Simulation summary

r²SCAN run on amorphous InGaZnO4, Zn atom (bonded to 4 O; 3.48 Å from the defect) at interstitial H (charge -1; as H on metal; nearest metals Zn at 1.7 Å, Zn at 1.8 Å, Ga at 3.0 Å, Ga at 3.0 Å and Zn at 3.2 Å) (remark: not checked against measurements; a learned potential made the glass; usually not the lowest form at this charge; without the cell's charged background, about 0.2 eV higher per unit of positive charge; with the core hole its sign may differ) finished: initial-state Zn 1s binding-energy shift (relative to its element's mean in the defect-free film) = 0.07 eV, initial-state Zn 1s binding-energy shift (relative to the same atom without the defect) = -0.05 eV